First-principles data

compound & case & theory & remark & result \\
\hline
Ru(C2H5)Cp(CO)2 adsorbed on Ru(0001) & - & RPBE//rev-vdW-DF2 & the same calculation in rev-vdW-DF2 missed its lab check & adsorption energy (negative if bound) -0.34 eV; formation energy (against Ru(s), CH4(g), H2O(g) and H2(g)) 11.76 eV \\
atomic H adsorbed on α-quartz SiO2(0001) with 9.7 geminal silanols per nm² & surface coverage 0.70 /nm² & rev-vdW-DF2//r2SCAN+rVV10 & the same calculation in r2SCAN+rVV10 missed its lab check & adsorption energy (negative if bound) -0.07 eV; adsorption energy (against half a free H2 molecule) 2.36 eV \\
AlH₂F on Mo(110) & - & RPBE//rev-vdW-DF2 & the same calculation in rev-vdW-DF2 missed its lab check; some starts fell apart, so it may be short-lived & adsorption energy (negative if bound) -2.55 eV; formation energy (against Al(s), HF(g) and H2(g)) -2.97 eV \\
HMe-amd adsorbed on Al-terminated θ-CuAl2(001) & HMe-amd: N,N'-dimethylacetamidine & rev-vdW-DF2 & this method missed its lab check & adsorption energy (negative if bound) -2.12 eV; formation energy (against CH4(g), NH3(g) and H2(g)) 2.43 eV \\
SiCl₄ on OH/H-terminated Si(100)-(2×1), one of each per dimer, with the OH groups all on one side of the dimer row & molecular adsorption, coverage 0.85 nm⁻² & RPA+rSE@PBEsol//r2SCAN+rVV10 & not checked against measurements & adsorption energy (negative if bound) -0.37 eV \\
NbI₄ on the Si-terminated (101̄2) surface of NbSi₂ & - & optB88-vdW//rev-vdW-DF2 & the same calculation in rev-vdW-DF2 missed its lab check; the surface itself rearranges & adsorption energy (negative if bound) -3.91 eV; formation energy (against Nb(s), HI(g) and H2(g)) -6.62 eV \\
CNMe adsorbed on hydroxylated α-Al2O3(0001), with 15.3 bridging OH per nm² & molecular adsorption, coverage 0.73 nm⁻² & HSE06-D3//r2SCAN+rVV10 & not checked against measurements & adsorption energy (negative if bound) -0.45 eV \\
tBuNH2 adsorbed on fluorinated monoclinic HfO2(-111), with 18.3 F per nm² & molecular adsorption, coverage 0.76 nm⁻² & r2SCAN+rVV10 & not checked against measurements; the surface is metastable, as it has a lower form; a bond of the surface opens & adsorption energy (negative if bound) -1.54 eV \\